DFT results

At the r2SCAN+rVV10 level, a Si atom (in C6H12NSi2; bonded to N and 3 C; one of 2 alike) of reacted SiMe3(NHSiMe3) (split into C6H12NSi2 (on Ti) and 7 × H (on Ti)) on clean (0001) surface of titanium (adsorbate coverage of 0.84 per nm²) (remark: other products may be lower) shows a Si-N bond distance of 1.78 Å, a min. Si-C bond distance of 1.83 Å, a longest Si-C bond distance of 1.88 Å and a vertical distance above the highest heavy atom of the adsorbate-free surface of 2.7 Å.